Compound & Symmetry & Theory & Calculated band gap E$_{g}$ [eV] \\
\hline
trigonal BiTiRuO$_{6}$ & P312, #149 & DFT-HSE06 & 1.46 \\